First-principles data

With r2SCAN+rVV10, we obtain for an isolated slab with 5 metal-atom layers built from bulk ferroelectric Pca21 Hf0.5Zr0.5O2 in the (111) orientation (polar axis along c, alternating Hf and Zr planes, 3 NH3 adsorbed per 45 Å² surface cell on each side) (remark: not checked against measurements; includes the effect of the field from its faces' net charge) a half the slab's total excess 2D stress along the 7.14 Å lattice vector (tensile positive) of -0.14 N/m, an excess in-plane normal force per unit width per face perpendicular to the 7.14 Å cell edge (positive in tension) of 0.23 N/m and a magnitude of the shear component of the excess stress per face along the 7.14 Å axis of 0.14 N/m.